| formula | symmetry | method | result |
|---|---|---|---|
| Na3UI2Br6 | C2/m | r2SCAN+U | average Bader volume of Na 10.6 Å³; average Bader volume of U 18.8 Å³; average Bader volume of I 60.7 Å³; average Bader volume of Br 41.1 Å³ |
| C6H10NO5P | P-1 | r2SCAN+rVV10 | computed electronic band gap 3.78 eV |
| LaTeS | P4/nmm | r2SCAN+rVV10 | La-site Vzz -6.08 ×10²¹ V/m²; asymmetry parameter of the electric field gradient at La 0.00; size of the La NMR quadrupolar coupling CQ 30.3 MHz; highest-frequency La NQR line 6.49 MHz; Te-site Vzz -31.9 ×10²¹ V/m²; asymmetry parameter of the electric field gradient at Te 0.00 |
| YSc2Ag4Si4 | Immm | DFT-r2SCAN | single-crystal elastic constant C11 184 GPa; single-crystal elastic constant C12 75.5 GPa; single-crystal elastic constant C13 59.3 GPa; single-crystal elastic constant C22 179 GPa; single-crystal elastic constant C23 72.6 GPa; single-crystal elastic constant C33 200 GPa |
| BaAgPS4 | I-4 | DFT-HSE06 | computed min. direct gap 3.37 eV; computed Eg (with SOC) 3.33 eV |
| HfZrBiAs | P-3m1 | DFT-r2SCAN | average partial charge on hafnium by Bader partitioning 1.56 e; average partial charge on zirconium by Bader partitioning 1.52 e; average partial charge on bismuth by Bader partitioning -1.23 e; average partial charge on arsenic by Bader partitioning -1.85 e |
| Ni2SnTe3 | P-3m1 | r2SCAN+rVV10 | imaginary part of the interband dielectric function at 0.5 eV 87; imaginary part of the interband dielectric function at 0.75 eV 50; imaginary part of the interband dielectric function at 1 eV 41; imaginary part of the interband dielectric function at 1.25 eV 32; imaginary part of the interband dielectric function at 1.5 eV 28; imaginary part of the interband dielectric function at 2 eV 19 |
| KYZnTe3 | Cmcm | r2SCAN+rVV10 | E_form -1.27 eV per atom |